tetragonal Ni2AuZn (space group #123) by MVS => magnetic moment 0.17 μB per atom
orthorhombic MnFe3PtNi (space group #25), pressure: 2.5 GPa by HSE12 => magnetic moment 2.36 μB per atom
triclinic FeCo3Pd (space group #1), P1 ordered phase by DFT (PBEsol) => magnetic moment 1.58 μB per atom
monoclinic Ag2MnF6 (space group #12) by hybrid DFT (HSE06) => magnetic moment 0.33 μB per atom
trigonal Ta3Mn7FeAl (space group #156) by DFT (r2SCAN) => magnetic moment 0.89 μB per atom
cubic RuAu7 (space group #225), at the lattice parameters of RuIr7 by DFT-LDA => magnetic moment 0.00 μB per atom
hexagonal Fe3As (space group #194) by r2SCAN+SOC => magnetic moment 2.03 μB per atom
tetragonal BaPbMnO4 (space group #107) by MS-PBEl => magnetic moment 0.00 μB per atom
cubic WCo7 (space group #225), ε_biax = +2% in the (001) plane, all other strains zero by DFT (PBEsol) => magnetic moment 1.00 μB per atom
TiFe2Ga (space group Fm-3m) by DFT (r2SCAN) (remark: doubtful) => magnetic moment 0.90 μB per atom
Ta2WVTe8 (space group P3m1), +1.6% biaxial strain in the (0001) plane, other dimensions held by r2SCAN+rVV10 (remark: doubtful: the cells may be in different spin or electronic states, so their differences needn't come from the stated change) => magnetic moment 0.21 μB per atom
Zr4Ir4FeCoNi2Al4 (space group I-42m), +3% biaxial strain in the (001) plane by DFT (PBEsol) => magnetic moment 0.09 μB per atom
tetragonal HfMnRhFe (space group #111) by DFT (r2SCAN) => magnetic moment 1.12 μB per atom
Zn2V3MnO8 (space group R-3m), +1.5% biaxial strain in the (0001) plane by BEEF-vdW => magnetic moment 0.71 μB per atom
tetragonal CrPd5Cu2 (space group #139) by BEEF-vdW (remark: not the ground state) => magnetic moment 0.40 μB per atom
tetragonal Hf3VCo4 (space group #123) by DFT (PBEsol) => magnetic moment 0.50 μB per atom
rhombohedral MnFe2Al4 (space group #166) by DFT (PBEsol) (remark: doubtful) => magnetic moment 0.00 μB per atom
VSe2 (space group P63mc) by rev-vdW-DF2+SOC => magnetic moment 0.28 μB per atom
rhombohedral CrGaB2O6 (space group #148), magnetic ordering: UUD by hybrid DFT (HSE06) => magnetic moment 0.10 μB per atom
triclinic CrPtF6 (space group #2), at the lattice parameters of CuPtF6 by HISS => magnetic moment 0.25 μB per atom
rhombohedral Sc3Ag3VTe8 (space group #166) by PBEsol+SOC => magnetic moment 0.11 μB per atom
Co4Ni (space group Immm) by vdW-DF-cx => magnetic moment 1.39 μB per atom
monoclinic La3Fe2Ge4 (space group #12), [100], [010] shear strain component = +3.6% by DFT (PBEsol) => magnetic moment 0.08 μB per atom
tetragonal CsK2RhO2 (space group #139), ε_biax = +1% in the (001) plane by DFT (r2SCAN) => magnetic moment 0.33 μB per atom
monoclinic V4Pd4AgAu3 (space group #5) by GAM => magnetic moment 0.00 μB per atom
trigonal RuCoNi (space group #156) by PBEsol+SOC => magnetic moment 0.71 μB per atom
Nb10FeCo (space group I4/mmm) by vdW-DF2 => magnetic moment 0.07 μB per atom
orthorhombic MnFePtCo (space group #44), -3.6% [100] uniaxial strain by HSE12s (remark: doubtful: it relaxed to a cell whose proportions differ from the given one's by over 8%) => magnetic moment 0.00 μB per atom
monoclinic CuZnS2O8 (space group #12), ε_biax = +2.25% in the (001) plane by DFT (r2SCAN) => magnetic moment 0.08 μB per atom
tetragonal NpGa3 (space group #123) by hybrid DFT (HSE06) (remark: not the ground state) => magnetic moment 0.00 μB per atom
CoNi2Ga (space group P4/mmm) by v2-sregTM => magnetic moment 0.52 μB per atom
FePd2Se2 (space group Ibam), -2.4% uniaxial strain along [010], other dimensions held by DFT (r2SCAN) => magnetic moment 0.47 μB per atom